{"compound": "Re2MoTi", "space_group": "Fm-3m", "method": "PBE", "lowest optical phonon frequency at Γ (imaginary shown as negative) [cm-1]": 174.4}
{"compound": "FeAgK2H6", "space_group": "P4/mmm", "method": "PBEsol", "lowest optical phonon frequency at Γ (imaginary shown as negative) [cm-1]": 72.56}
{"compound": "InAuCs2Br6", "space_group": "Fm-3m", "method": "PBE+D3", "lowest optical phonon frequency at Γ (imaginary shown as negative) [cm-1]": 28.72}
{"compound": "Mn2Mg2SeTe3", "space_group": "P3m1", "method": "SevenNet-l3i5 (machine-learned potential)", "remark": "not the ground state", "lowest optical phonon frequency at Γ (imaginary shown as negative) [cm-1]": 17.29}